Calculated properties

We ran HSE06-D3(BJ)//r2SCAN+rVV10 on the etch reaction LaCl3(s) + 3 HI(g) → LaI3(g) + 3 HCl(g) of LaCl3 bulk [P63/m] (remark: only r2SCAN+rVV10 has a lab check's verdict) and found that its overall reaction energy, normalised to the number of atoms removed is 3.61 eV.